Calculated properties

Task: estimate the r²SCAN+rVV10 on rev-vdW-DF2 geometries result for one Sr atom on free-standing monolayer 1H-NbS2 with one S vacancy in the upper face (remark: this method missed its lab check; noisy, as this method makes the sheet falsely magnetic; a site away from the opening is lower).
Answer: Eb at the lowest-energy site, relative to the free atom (positive = bound) 5.03 eV and most favorable site energy, adatom on the perfect sheet as reference 0.29 eV

Q: What does r2SCAN meta-GGA give for bromine trapped by the osmium vacancy in cubic OsAl in Pm-3m (Br with 8 Al and 6 Os neighbors, incl. vacancy formation, μ_Br from HBr with H2 released, μ_Os from pure Os) (remark: not checked against measurements)?
A: The dissolution energy neglecting zero-point vibrations is 4.27 eV and the heat of solution with zero-point correction is 4.26 eV.

Task: estimate the harmonic transition-state theory on r²SCAN+rVV10//rev-vdW-DF2 result for the reaction Hf(NH2)Cp2Cl2* → HfCp2Cl2* + NH2* on Hf/N-terminated HfN(100) (remark: the same calculation in rev-vdW-DF2 missed its lab check on barriers; an adsorbate's ring lies on the surface, and has nearly left its metal).
Answer: log10 kf(200 °C) in s⁻¹ -5.1, log10 kf(300 °C) in s⁻¹ -1.9 and log10 kf(400 °C) in s⁻¹ 0.4

Task: estimate the LDA on r²SCAN+rVV10 geometries result for a freestanding Hf0.5Zr0.5O2 membrane with (001) faces and 6 cation layers, derived from the monoclinic P21/c polymorph (alternate Hf and Zr planes, 2×1 cell, no passivation, 1 Ca for Hf and 1 V_O per 53 Å² of cell area, dopants just beneath the outermost cation layer of the face with the lower vacuum level before doping) (remark: not checked against measurements).
Answer: doping energy per Ca atom, rock-salt CaO source and m-HfO2 sink 0.550 eV per Ca and doping-induced change in the work function difference between faces (initially higher vacuum-level face minus initially lower) -0.50 eV

Q: What does B2GP-PLYP-D3(BJ)//ωB97X-D3(BJ) give for the tert-butyl-cation channel of electron-impact ionization of gaseous Sb(tBu)Cl2, e⁻ + Sb(tBu)Cl2 → SbCl2 + (CH3)3C⁺ + 2 e⁻ (remark: not checked against measurements)?
A: The reaction threshold energy from thermochemistry at 0 K is 8.98 eV.

Q: What does r²SCAN ΔSCF on HSE06 geometries give for a Hf atom (bonded to 6 O at 2.01 to 2.31 Å and 2 F at 2.24 to 2.52 Å; bonded to the added F; 0.2 Å into the amorphous HfO2 from the interface) at an O vacancy with added 2 F (charge 0; 1.4 Å into the amorphous HfO2 from the interface) in a stack of amorphous HfO2 on amorphous InGa3Zn2O8 (remark: atoms' shifts narrowly missed their lab check; one small model of the interface; includes a wider rearrangement of the stack; the frozen core made Hf's shifts 21% too large in test molecules)?
A: The Hf 4f binding energy shift relative to the average inside the defect-free amorphous HfO2 is -0.16 eV.

Task: estimate the DD-PBE0 on HSE06 geometries result for the S–C complex (S_C–C_i) in 4H-carborundum in P63mc (S = 1/2 defect in 4H, Q = +1, occupying C_h, ~C1 symmetry).
Answer: total spin-up minus spin-down population of the C atoms 0.79 electrons, total spin-up minus spin-down population of the S atoms 0.02 electrons and total spin-up minus spin-down population of the Si atoms 0.19 electrons

Task: estimate the r2SCAN meta-GGA result for an H atom (nearest O at 0.973 and 2.36 Å; its O has Ga at 2.07 Å (which has 5 O), Zn at 2.15 Å (4 O), In at 2.32 Å (5 O)) at interstitial H (charge 0; as a hydroxyl; nearest metals Ga at 2.4 Å, Zn at 2.6 Å, In at 2.7 Å, Ga at 3.2 Å and Zn at 3.2 Å) in amorphous InGaZnO4 with a low mass density of 4.75 g cm⁻³ (remark: a learned potential made the glass; it may ionize in a larger cell).
Answer: site-projected s spin magnetisation (PAW sphere) 0.000 electrons

Q: What does RPBE on rescaled PBEsol geometries give for the Si adatom on the (0001) surface of hexagonal Ru (elemental ruthenium) in P63/mmc ((01-19) vicinal surface, no reconstruction, A/B step alternation, avg. terrace width 10.5 Å, B step (close-packed edge, triangular microfacet), 1 Si per 8.1 Å of step length) (remark: the same calculation in r2SCAN+rVV10 missed its lab check)?
A: The energetic preference for the best step site over the best terrace site (positive for accumulation at steps) is 0.68 eV, the change in step energy per unit length on moving Si from the terrace to the step is -83 meV/Å, the log₁₀ of the step/terrace Boltzmann population ratio per site at 25 °C (lowest-energy site of each, dilute limit) is 11.4, the log₁₀ of the step/terrace Boltzmann population ratio per site at 200 °C (lowest-energy site of each, dilute limit) is 7.2 and the log₁₀ of the step/terrace Boltzmann population ratio per site at 400 °C (lowest-energy site of each, dilute limit) is 5.1.

Task: estimate the r²SCAN on HSE06 geometries result for the Si–Ti complex (Si_Al–Ti_Al) in AlN (aluminium nitride) (charge +1, spin 1/2, about C1 symmetry, nucleus: Al with 4 N at 1.88 to 1.89 Å, 3.14 Å from the atom with the most spin).
Answer: e²qQ/h of ²⁷Al -1.78 MHz and local spin population from Voronoi analysis 0.003 electrons

Task: estimate the r²SCAN+rVV10 result for Pca2₁ ZrO2 with 12.5% Ce on the cation sites ((111)-oriented film at 0% epitaxial strain, biaxial, one Zr28Ce4O64 special quasirandom structure, uniform switching through the Pbcm phase, oxygen ions passing through the cation planes) (remark: not checked against measurements).
Answer: energy barrier for polarization reversal 132.9 meV per formula unit, energy offset of the reversed-polarization state from the starting state, without dopant migration -0.2 meV per formula unit, ferroelectric polarization Ps along c, half of the total reversal 2P_s 70.8 μC/cm2 and projection of the spontaneous electric polarisation onto the film normal 41.2 μC/cm2

Q: What does HSE06 on r²SCAN geometries give for an O atom (bonded to 1 Ga and 3 Zn; 3.51 Å from the defect) at an O vacancy (charge 0; the missing O was bonded to 2 Ga and 1 Zn; nearest metals Ga at 1.5 Å, Ga at 1.5 Å, Zn at 2.3 Å, Ga at 2.9 Å and Ga at 3.3 Å) in Ga-Zn-O in the amorphous phase (Ga:Zn at. ratio 2:1) (remark: such values missed their lab check; a learned potential made the glass)?
A: The ¹⁷O quadrupole coupling C_Q (eQV_zz/h) is 2.83 MHz.

Task: estimate the transition-state theory with Eckart tunneling on PBE0-D3(BJ)//ωB97X-D3(BJ) result for Pt(CH3)2 + HF → PtH(CH3)2F (gas phase, oxidative addition) (remark: the same calculation in ωB97M-V missed its lab check on rates; may be far slower at low pressure).
Answer: log10 of the bimolecular rate constant in cm³/(molecule·s) at 100 °C (high-pressure limit) -19.6, log10 of the bimolecular rate constant in cm³/(molecule·s) at 200 °C (high-pressure limit) -18.1, log10 of the bimolecular rate constant in cm³/(molecule·s) at 300 °C (high-pressure limit) -17.1 and log10 of the bimolecular rate constant in cm³/(molecule·s) at 400 °C (high-pressure limit) -16.4

Task: estimate the binary-encounter-Bethe (BEB) theory on G0W0 levels//ωB97X-D3(BJ) result for gaseous SiF2(NMe2) (name: (dimethylamido)difluorosilicon) (remark: not checked against measurements).
Answer: total electron-impact ionization cross section Q_ion(10 eV) 0.150 Å², total electron-impact ionization cross section Q_ion(12 eV) 0.537 Å², total electron-impact ionization cross section Q_ion(15 eV) 1.26 Å², total electron-impact ionization cross section Q_ion(20 eV) 3.65 Å², total electron-impact ionization cross section Q_ion(30 eV) 7.78 Å² and total electron-impact ionization cross section Q_ion(50 eV) 11.6 Å²

Q: What does r2SCAN meta-GGA give for the B–Ti complex (B_Si–Ti_Hf) in zircon-type hafnium(IV) silicate (charge -1, C2v symmetry, local vibrational mode: the 4th highest of 4, mostly of atoms other than the defect's B, in a phonon gap) (remark: its lab check passed, but had no case like this)?
A: The ¹¹B→¹⁰B isotope shift of the harmonic frequency for the defect's B atom is 1.2 cm-1.

Task: estimate the r2SCAN meta-GGA result for an O vacancy near the interface of amorphous Al2O3 on bixbyite In2O3(001) (0.0 Å into the amorphous Al2O3 from interface 2) (remark: one site in one model; one charge is only metastable; a nearby site is lower; a lower state of another sort isn't counted; includes a wider rearrangement of the stack; a lower structure may be missing; the same calculation in HSE06 missed its lab check).
Answer: ε(+2/+1) − E_VBM of bixbyite In2O3 2.24 eV